H-terminated Si(100)-(2×1) (one H per dimer atom), surface Si atom (bonded to H and 2 Si, and to O of the adsorbate; 0.1 Å above the adsorbate-free surface's top heavy atom; one of 2 alike) beside reacted H2O2 (split into O (on Si) and H2O (with no bond to the surface)), surface concentration Γ = 0.85 nm⁻² by r2SCAN ΔSCF on r2SCAN+rVV10 geometries (remark: other products may be lower) => Si 2p3/2 XPS binding energy referred to the vacuum level of the surface before adsorption and calibrated to a single measured peak 105.10 eV, Si 2p3/2 binding energy shift relative to the substrate peak 1.25 eV, ΔBE_initial(Si 2p3/2) vs. substrate peak 0.59 eV, Si 2p3/2 XPS shift due to final-state effects, measured from the substrate's own peak 0.66 eV
amorphous SiO<sub>2</sub> bearing 4.1 OH groups per square nanometer, Si atom (in SiH2; bonded to 2 H, and to 2 O of the surface) of the adsorbed product of the step O-H* + O-SiH2I* → (O)2SiH2* + HI (earlier: SiH2I2 binds at O-H and loses I as HI), surface concentration Γ = 0.69 nm⁻² by PBEsol ΔSCF on r2SCAN+rVV10 geometries (remark: its lab check passed, but had no case like this; one small patch, and a learned potential made the glass; the surface is metastable, as it has a lower form; the product may have lower forms) => Si 2p3/2 XPS binding energy referred to the vacuum level of the surface before adsorption and calibrated to a single measured peak 108.06 eV, Si 2p3/2 binding energy shift relative to the substrate peak -0.53 eV